Computed values

Task: estimate the HSE06 result for a Sb-on-Ga antisite defect in zinc-blende GaSb (in its lowest form at each charge) (remark: not checked against measurements).
Answer: diagonal component of the isotropic elastic dipole tensor, P11 = P22 = P33 (charge state +1, EF at VBM, positive for lattice expansion) 7.1 eV

Q: What does HSE06 give for a Be-on-Hf substitution in monoclinic HfO2 [P2_1/c] (charge -1, spin 1/2, about C1 symmetry, nucleus: O with 3 Hf at 2.09 to 2.18 Å and 1 O at 2.19 Å, 2.19 Å from the atom with the most spin) (remark: this charge is never the stable one)?
A: The smallest-magnitude principal value of the ¹⁷O hyperfine tensor is -5.86 MHz, the oxygen-17 hyperfine interaction tensor eigenvalue with the middle absolute value is -6.69 MHz, the principal component of A(¹⁷O) with the largest absolute value is -156 MHz and the core correction A1c to the ¹⁷O Fermi-contact hyperfine coupling is 42.8 MHz.

Q: What does DD-r2SCAN give for a missing Si atom in zircon-type ZrSiO4 (net spin 1 μB at charge -3 and 0 μB at charge -4) (remark: one charge is never the lowest (negative U))?
A: The ε(3-/4-) − Ev is 3.58 eV and the Ec − ε(3-/4-) is 4.10 eV.

Task: estimate the binary-encounter-Bethe (BEB) theory on G0W0 levels//ωB97X-D3(BJ) result for gaseous ZnEt(iPr) (name: ethyl(isopropyl)zinc) (remark: not checked against measurements).
Answer: electron energy at the ionization cross section maximum 76 eV

Q: What does HSE06 give for a Mn-on-Al substitution in MgAl2O4 spinel (with the pure elements as reservoirs) (remark: a hybrid suits this metal reservoir poorly; not checked against measurements)?
A: The defect formation enthalpy with the Fermi energy at midgap is 2.96 eV, the q minimizing the formation energy E_f(q) at EF = Eg/2 above the VBM is 0.00 e, the formation energy in the +1 charge state with the Fermi level at the valence band maximum is 0.13 eV, the formation energy in the 0 charge state with the Fermi level at the valence band maximum is 2.96 eV and the formation energy in the -1 charge state with the Fermi level at the valence band maximum is 7.11 eV.

Task: estimate the ωB97M-V//ωB97X-D3(BJ) result for the reactant complex of the gas-phase abstraction Rh(C2H4)2(acac) + Br → Rh(CH3C(O)CHC(CH2)O)(C2H4)2 + HBr (doublet; acac: acetylacetonate) (remark: not checked against measurements).
Answer: 298 K enthalpy referenced to the isolated reactants -130.3 kJ mol⁻¹

Q: What does RPBE ΔSCF on r2SCAN+rVV10 geometries give for a Hf atom (bonded to 4 N) of intact adsorbed Hf(NEtMe)4 on clean Mo(110) (coverage 0.65 per nm²) (remark: not checked against measurements; less sure for a transition metal in a compound)?
A: The core-level Hf 4f7/2 binding-energy shift (relative to Hf bonded to 4 N in gaseous Hf(NEtMe)4, after adding the adsorbate-free surface's work function) is -0.26 eV.

Q: What does HSE06 on r2SCAN+rVV10 geometries give for a single layer of NbOI2-structured NbOFCl with Cl and F alternating on the bridging sites and the metal atoms paired across Cl (relaxed from a polar start) (remark: not checked against measurements; another form is lower than the polar one)?
A: The in-plane electric polarisation (P_2D) is 135 pC/m and the Z_eff per metal atom over its polar displacement is 9.7 e.

Q: What does rev-vdW-DF2 give for an ordered monolayer of the amine C10H6F17N (R-NH2 → RNH2*, R = 1H,1H,2H,2H-perfluorodecyl) on clean Ti(0001) (2.69 molecules per nm², 1 per cell) (remark: not checked against measurements; r2SCAN+rVV10's magnetism here may be an artefact; without spin, though the layer may be magnetic)?
A: The per-molecule reaction energy ΔEr (from the uncoated surface and gaseous reactant, ΔEr < 0 favorable) is -1.85 eV and the reaction energy per unit area relative to the uncoated surface and gas-phase molecules (negative = favorable) is -5.0 eV/nm².

Q: What does r2SCAN with semicore states give for an O atom (bonded to 1 In, 1 Ga and 2 Zn at 1.87 to 2.11 Å) in amorphous oxide with a metal composition of In:Ga:Zn = 2:3:1 (defect-free, quenched sample 6) (remark: such values missed their lab check; a learned potential made the glass)?
A: The ¹⁷O quadrupolar coupling constant C_Q is -2.70 MHz.

Task: estimate the r2SCAN + one-dimensional multiphonon theory with HSE06 coupling result for a Cd-on-Mg substitution in MgO (magnesium oxide) [Fm-3m] (net spin 1 μB at charge +1 and 0 μB at charge 0) (remark: one charge would lose its carrier to a band; from an extrapolated curve; such values missed their lab check badly, and real capture can be far faster).
Answer: direct nonradiative multiphonon hole capture cross section at room temperature, initial charge state 0 2.8e-20 cm²

Task: estimate the r2SCAN molecular dynamics result for the recoil ejection of Al2Cl6 from the surface of clean Al(111) surface after addition of 14.5 Cl/nm² (kick along the outward normal to the group Al2Cl6 as a whole, which has 1 Al-Cl bond to the surface and whose Al lies 1.21 Å below the highest atom, 0.83 nm² cell at 0 K, one trajectory after a recoil of 4.544 eV, the departing fragment being the kicked atoms with any ligands that hung on them, less any that have broken away) (remark: the fragment may still share charge with the slab where its flight was stopped).
Answer: local magnetic moment of the ejected fragment (atomic spheres) at 268.88 fs 0.00 μB, local magnetic moment of the ejected fragment (atomic spheres) at 315.63 fs 0.00 μB and local magnetic moment of the ejected fragment (atomic spheres) at 366.27 fs 0.00 μB

Task: estimate the r2SCAN+rVV10//rev-vdW-DF2 result for the reaction SiI3N(C(CH3)(NCH3))(CH3)* → Me-amd* + SiI3* on Ni/Si-terminated NiSi(010) (axes b < a < c) (Me-amd: N,N'-dimethylacetamidinate) (remark: the same calculation in rev-vdW-DF2 missed its lab check; the path may rise further; only an estimate, as no saddle converged; further bonds break past the saddle).
Answer: ETS relative to the gas-phase reactant -1.78 eV

Q: What does r2SCAN+rVV10 give for a surface Zn atom (bonded to 3 O, and to S of the adsorbate; 1.2 Å below the adsorbate-free surface's top heavy atom) beside the adsorbed product of the step OH* + H2S → SH* + H2O on hydroxylated wurtzite ZnO(0001) (5.6 bridging OH/nm²) (coverage 0.92 per nm²) (remark: the slab has an unscreened polarization field; the product may have lower forms)?
A: The minimum bond distance r_min(Zn–O) is 1.97 Å, the longest Zn–O bond length is 1.98 Å and the r(Zn_surf–S_ads) is 2.28 Å.

Q: What does LC-ωPBE-D3(BJ)/SMD//B3LYP-D4 give for HF attack on a Si(GeH3)3-OH cluster representing SiGe with Si–O bond rupture in aqueous medium (3 further explicit waters, etchant at 1 mol/L, associative path) (remark: this method missed its lab check)?
A: The Gibbs free energy of association of the separated reactants into the reactant complex at 25 °C is 18.3 kJ mol⁻¹, the Gibbs free energy change for forming the intermediate adduct from the separated reactants at 25 °C is 65.9 kJ mol⁻¹, the G_rel of the second TS (Si–O bond rupture with 2 H transfers, 25 °C, isolated reactants = 0) is 64.1 kJ mol⁻¹ and the ΔG(separated reactants → product complex) at 25 °C is 16.0 kJ mol⁻¹.

Q: What does optB88-vdW//rev-vdW-DF2 give for HCOOH(ads) → COOH(ads) + H(ads) on Rh(211) at a CO precoverage of 9.4 nm⁻² (1.07 nm² cell) (remark: the same calculation in rev-vdW-DF2 missed its lab check on clean surfaces' barriers; the barrier may be too high, as the path starts above the reactants' lowest state)?
A: The energy barrier for the surface reaction from the adsorbed initial state is 1.06 eV and the ΔΔE_TS (covered − clean, each vs. gas phase) is 1.08 eV.